| Compound | Space group | Method | Magnetic ions' share of the states at the poorer edge of the gap by DMFT, taken as 0 if there is no gap or a wide band sets it [%] | Mean lasting moment of the Fe atoms by DMFT [μB] |
|---|---|---|---|---|
| tetragonal Fe₃B | I4̄ | PBEsol+DMFT at 600 K with a fixed double counting | 0.00 | 1.07 |